First-principles data

| Formula | Space group | Method | Magnetic moment [Bohr magnetons per atom] |
|---|---|---|---|
| intermetallic Tc4Os3Al | P2/m, #10 | r2SCAN | 0.00 |
| chromium boride Cr5B | I-4m2, #119 | r2SCAN | 0.00 |